First-principles data

compound & space group & system & functional & remark & result \\
\hline
aluminium monoselenide & I4/mmm & cell parameters taken from InSe & HSE & - & theoretical band gap 0.70 eV \\
AgSbS₁₆F₆ & C2/c & at 1 gigapascals & r²SCAN+D3(BJ)-ATM & doubtful & mean electron mass 1.82 m_e \\
Sr4CuAuSb2 & P4/mmm & on the lattice of Sr4CuAuBi2 & GGA-PBEsol & - & shear modulus (Hill average) 22.39 GPa; Young's modulus (Hill average) 55.26 GPa; elastic constant C11 63.34 GPa; elastic constant C12 26.48 GPa; elastic constant C13 14.53 GPa \\
Y₃NiZn₂Al₃ & P6̄2m & [0001] axis strained by +2%, remaining dimensions unchanged & MACE-MPA-0 (machine-learned potential) & - & energy relative to the unstrained cell 2.749 meV/atom; uniaxial stress, positive in tension 2.226 GPa \\